First-principles data

Task: estimate the PBEsol result for Sc2InAl2N5 [R3m] (remark: without LO-TO splitting).
Answer: highest optical phonon frequency at Γ 705 cm-1

Q: What does PBEsol give for SiGeO4 [Cc] (ε_biax = +0.8% in the (001) plane) (remark: without LO-TO splitting)?
A: The highest optical phonon frequency at Γ is 1083 cm-1.

Task: estimate the r2SCAN result for Al4Sb3As [R-3m] (at 6 GPa) (remark: without LO-TO splitting).
Answer: highest optical phonon frequency at Γ 314 cm-1

Task: estimate the EAM (force field) result for CsCl-type AuMg (ε_biax = +1.5% in the (001) plane) (remark: without LO-TO splitting).
Answer: highest optical phonon frequency at Γ 263 cm-1